{"compound": "orthorhombic Cr4AsP3", "space_group": "Pmm2", "method": "r²SCAN", "principal EFG component V_zz at the As site [×10²¹ V/m²]": 2.62, "As-site field-gradient asymmetry parameter": 0.14, "As NQCC (absolute value) [MHz]": 19.7, "frequency of the uppermost As NQR line [MHz]": 9.87}